DFT results

When a N(i) center in monoclinic HfO2 (#14) (total magnetization (μB): 1 for q = -2, 0 for q = -3) is calculated with hybrid DFT (HSE06) (remark: one charge is never the lowest (negative U); the same atoms are lower as another defect; such values missed their lab check), the Franck–Condon shift dFC in charge state -2, from the geometry of charge state -3 is 1.79 eV, the mean number of phonons emitted (Huang–Rhys factor) on relaxing in charge state -2 from the charge -3 geometry is 79, the effective phonon energy ħΩ in charge state -2, along the -2/-3 configuration coordinate is 20 meV, the Franck–Condon shift dFC in charge state -3, from the geometry of charge state -2 is 1.85 eV, the mean number of phonons emitted (Huang–Rhys factor) on relaxing in charge state -3 from the charge -2 geometry is 77 and the effective phonon energy ħΩ in charge state -3, along the -2/-3 configuration coordinate is 21 meV. We ran hybrid DFT (HSE06) on the H(i)-H(i) associate in alpha-quartz SiO2 (total magnetization (μB): 1 for q = -1, 0 for q = -2) (remark: one charge is never the lowest (negative U); the pair isn't bound at some charges; such values missed their lab check) and found that its Franck–Condon shift dFC in charge state -1, from the geometry of charge state -2 is 2.38 eV and its Franck–Condon shift dFC in charge state -2, from the geometry of charge state -1 is 2.62 eV. When a Ta(i) center in 4H-SiC (total magnetization (μB): 1 for q = 0, 0 for q = -1) is calculated with hybrid DFT (HSE06) (remark: such values missed their lab check), the Franck–Condon shift dFC in charge state 0, from the geometry of charge state -1 is 0.40 eV, the mean number of phonons emitted (Huang–Rhys factor) on relaxing in charge state 0 from the charge -1 geometry is 7.3, the effective phonon energy ħΩ in charge state 0, along the 0/-1 configuration coordinate is 48 meV, the Franck–Condon shift dFC in charge state -1, from the geometry of charge state 0 is 0.36 eV, the mean number of phonons emitted (Huang–Rhys factor) on relaxing in charge state -1 from the charge 0 geometry is 6.2 and the effective phonon energy ħΩ in charge state -1, along the 0/-1 configuration coordinate is 49 meV. We ran DFT (r2SCAN) on the Te(Si)-V(Si) associate in diamond cubic Si (total magnetization (μB): 1 for q = -1, 0 for q = -2) (remark: it has rearranged away from the named sites; such values missed their lab check) and found that its Franck–Condon shift dFC in charge state -1, from the geometry of charge state -2 is 0.14 eV and its Franck–Condon shift dFC in charge state -2, from the geometry of charge state -1 is 0.29 eV.